DFT results

Compound & Space group & Case & Method & Remark & Result \\
\hline
AuCu2Sn3 & P-3m1 & - & LDA (VWN) & - & density of electronic states g(E) within roughly 0.4 eV on either side of the Fermi level 0.327 states/eV per atom \\
CuO & - & nanosheet & DFT-PBEsol & - & density of electronic states g(E) within roughly 0.4 eV on either side of the Fermi level 0.458 states/eV per atom \\
La-123 (Ba2Cu3LaO7) & - & under an applied pressure of 2.5 GPa & vdW-DF2 & doubtful & density of electronic states g(E) within roughly 0.4 eV on either side of the Fermi level 0.330 states/eV per atom \\
S10Ta3V & No. 25 & under an applied pressure of 4 GPa & DFT-r2SCAN & - & density of electronic states g(E) within roughly 0.4 eV on either side of the Fermi level 0.392 states/eV per atom \\
VPt2NiSi2 & Pmc21 & - & DFT-PBEsol & - & density of electronic states g(E) within roughly 0.4 eV on either side of the Fermi level 0.674 states/eV per atom; spin polarization near the Fermi level 12.71 %; maximum local spin moment 1.330 Bohr magnetons \\
pyrite-type NiS2 & Pa-3 & -1% biaxial strain in the (001) plane & DFT (LDA) & - & density of electronic states g(E) within roughly 0.4 eV on either side of the Fermi level 0.679 states/eV per atom; ΔE vs. the undeformed cell 1.655 meV atom⁻¹; average in-plane normal stress (+ tensile, − compressive) -2.002 GPa \\
As6B5Sc & No. 38 & - & rev-vdW-DF2 & - & density of electronic states g(E) within roughly 0.4 eV on either side of the Fermi level 0.361 states/eV per atom \\
C4Ta5Ti3 & No. 156 & uniaxially strained by -1% along [0001] & PW91 & doubtful: the average over energy may be far from the value at the Fermi level itself, and can even change the other way & density of electronic states g(E) within roughly 0.4 eV on either side of the Fermi level 0.617 states/eV per atom \\
C5Hf8 & No. 166 & - & WC & - & density of electronic states g(E) within roughly 0.4 eV on either side of the Fermi level 0.399 states/eV per atom \\
MnNi & No. 38 & - & DFT-PBEsol & - & density of electronic states g(E) within roughly 0.4 eV on either side of the Fermi level 1.263 states/eV per atom; maximum local spin moment 2.073 Bohr magnetons \\
SbB5N6 & P3m1 & - & DFT (LDA) & - & density of electronic states g(E) within roughly 0.4 eV on either side of the Fermi level 0.147 states/eV per atom \\
Ti8Mo4CN3 & P-3m1 & on the lattice of Zr8Mo4CN3 & r2SCAN+D3(BJ)-ATM+SOC & - & density of electronic states g(E) within roughly 0.4 eV on either side of the Fermi level 1.104 states/eV per atom \\
Al6NP3Sb2 & No. 156 & under an applied pressure of 3 GPa & DFT-PBE & - & density of electronic states g(E) within roughly 0.4 eV on either side of the Fermi level 0.108 states/eV per atom \\
GePdPt7Si7 & No. 6 & uniaxially strained by -0.75% along [001] & rev-vdW-DF2 & - & density of electronic states g(E) within roughly 0.4 eV on either side of the Fermi level 0.270 states/eV per atom \\
simple cubic Sn & - & initial structure: R-3m & r2SCAN+D3(BJ) & - & density of electronic states g(E) within roughly 0.4 eV on either side of the Fermi level 0.534 states/eV per atom \\
C5Ge3Si4Sn4 & No. 156 & (0001) biaxial strain, ε_∥ = +2.4%, ε_⊥ = 0 & DFT (LDA) & - & density of electronic states g(E) within roughly 0.4 eV on either side of the Fermi level 0.162 states/eV per atom \\
AlCo2Ni2Si7 & No. 42 & - & DFT-r2SCAN & - & density of electronic states g(E) within roughly 0.4 eV on either side of the Fermi level 0.240 states/eV per atom \\
S2SeSn2Te & No. 156 & at the lattice parameters of Mo2S2SeTe & DFT (LDA) & doubtful & density of electronic states g(E) within roughly 0.4 eV on either side of the Fermi level 0.497 states/eV per atom \\
MoReS8Ta2 & No. 25 & - & DFT (LDA) & - & density of electronic states g(E) within roughly 0.4 eV on either side of the Fermi level 0.472 states/eV per atom \\
TiNb5CN5 & P3m1 & at 8 GPa & revTPSS & - & density of electronic states g(E) within roughly 0.4 eV on either side of the Fermi level 0.414 states/eV per atom \\
PdCuSn2 & P-3m1 & - & DFT-PBEsol & - & density of electronic states g(E) within roughly 0.4 eV on either side of the Fermi level 0.371 states/eV per atom \\
AgBi4Co & No. 14 & - & BLYP & - & density of electronic states g(E) within roughly 0.4 eV on either side of the Fermi level 0.666 states/eV per atom \\
HfMo2ReS8 & P3m1 & -4.5% uniaxial strain along [0001], other dimensions held & DFT (LDA) & - & density of electronic states g(E) within roughly 0.4 eV on either side of the Fermi level 0.292 states/eV per atom; maximum local spin moment 0.062 Bohr magnetons \\
Mo3Ta & No. 123 & - & DFT-PBE & - & density of electronic states g(E) within roughly 0.4 eV on either side of the Fermi level 0.524 states/eV per atom; total-energy difference E − E(ordered Fm-3m) -10.78 meV atom⁻¹ \\